Calculations on the (11-20) surface of CoP2W (space group P63/mmc, #194) (4.9 Å thin film) with PET-OMat-S (machine-learned potential) yield a surface energy of 1.91 J/m². Calculations on the (11-20) surface of CuGa4Ir2Sr (space group R-3m, #166) (8.5 Å thin film) with DFT (PBEsol) yield a surface energy of 1.12 J/m². With DFT-LDA, we obtain for the (110) surface of cadmium cyanamide (CdCN2) (space group I-42d, #122) (10.3 Å thin film) (remark: doubtful: it includes the strain energy of another functional's geometry) a surface energy of 0.34 J/m². With r2SCAN meta-GGA, we obtain for the (001) surface of Sc6Ru5Sn (space group Immm) (20.3 Å film) a surface energy of 2.24 J/m².